LaIn3Bi2 (space group C2/c), (001) surface, 18.4 Å film | HSE06 hybrid DFT | calculated band-gap energy 0.00 eV
orthorhombic Ta₃W₂Mo (space group Cmmm) | r2SCAN meta-GGA | N(E) within ~0.4 eV of E_F 0.747 states/eV per atom
MgZn7O8 (space group I-4m2), Cu substituting for Zn (site 2 of 2), 1 in 14 | r2SCAN meta-GGA | M_tot per cell 0.999 Bohr magnetons | largest single-site spin moment (m_max) 0.655 Bohr magnetons | 50th-percentile optical transition energy 6.618 eV
triclinic Mg₃Cd₄Se₂Te₅ (space group P1), Ga_{Cd} (site 1 of 4), 1/8 substitution | rSCAN (remark: doubtful: it includes the strain energy of another functional's geometry) | substitutional energy 1.22 eV
rhombohedral CoPtNiAl(112̄0) surface (space group R3m), 4.0 Å slab | PBEsol+SOC | specific surface energy 1.98 J m-2
rhombohedral Cs₂K₂HgSb₂(112̄0) surface (space group R3̄m), 15.2 Å slab | HSE06 hybrid DFT | calculated band-gap energy 1.03 eV
chalcopyrite GaAlAs2 (space group I-42d), (110) surface, 6.0 Å film | GW (G0W0@r2SCAN) | calculated band-gap energy 1.40 eV
rhombohedral Sc₄Pd₂AgIn(101̄0) surface (space group R3̄m), 5.5 Å slab | r2SCAN+rVV10 | N(E) within ~0.2 eV of E_F 0.759 states/eV per atom